Calculated properties

With r2SCAN meta-GGA, we obtain for the fluorine-nitrogen pair (F_O–N_O) in hexagonal La2O3 (P-3m1) (charge 0, at a 6-fold site of O and a 4-fold site of O, Cs symmetry) an average distance between the defect N atom and 4 neighboring La atoms of 2.356 Å, an average distance between the defect F atom and 6 neighboring La atoms of 2.800 Å and a net μ_spin of 0 Bohr magnetons.
With HSE06 hybrid DFT, we obtain for C on O's site next to interstitial Cu in monoclinic HfO2 (P21/c) (charge 0, spin 1/2, on the O site with 4 Hf at a mean 2.20 Å, about C1 symmetry) an integrated spin density summed over all C sites of 0.62 electrons, an integrated spin density summed over all Cu sites of 0.11 electrons, an integrated spin density summed over all Hf sites of 0.10 electrons and an integrated spin density summed over all O sites of 0.17 electrons.